Calculated properties

crystal	system	theory	remark	result
P21/c ZrO2 with 3.12% of the cations replaced by Ca and 6.25% by Ta	σ = 0, single SQS configuration, Zr29Ta2CaO64	HSE06 hybrid DFT	not checked against measurements	calculated band gap (counting any defect levels) 5.14 eV
the 180° domain wall on (31-40) in wurtzite AlN	an IDB* with a kink every 3½ cells, whose step moves those kinks, at -3% biaxial strain across the polar axis	r2SCAN+rVV10	not checked against measurements; small changes of the gap are unreliable	calculated band gap (of a single domain, on the supercell's k-mesh) 5.31 eV; calculated band gap (with the walls, on the supercell's k-mesh) 5.33 eV; valence band edge relative to a single domain's -0.03 eV; conduction band edge relative to a single domain's -0.02 eV